formula & method & remark & d(Zr–C) at the transition state for the bond being cleaved [angstrom] & C–H distance in the transition state, forming bond [angstrom] & magnitude of the imaginary frequency at the transition state in the rigid-slab approximation [1/cm] & net atomic Bader charges summed over the adsorbate in the transition state [e] & ZPE correction to the forward barrier [eV] \\
\hline
surface reaction Zr(C2H5)F3* + H* → ZrF3* + C2H6* on D0₂₃-structured ZrAl3(110) terminated by Al & rev-vdW-DF2 & the saddle is only one stage's, and another may be higher; DFT didn't follow the whole path & 2.39 & 1.47 & 981 & -1.46 & 0.01 \\